First-principles data

When a Be atom occupying a Ga lattice site adjacent to an O atom occupying an As lattice site in GaAs (gallium(III) arsenide) (charge -1, spin 1/2, about Cs symmetry) is calculated with PBEsol on HSE06 geometries (remark: this charge is never the stable one), the total spin population on the As atoms is 0.35 electrons, the total spin population on the Be atoms is 0.01 electrons, the total spin population on the Ga atoms is 0.56 electrons and the total spin population on the O atoms is 0.08 electrons.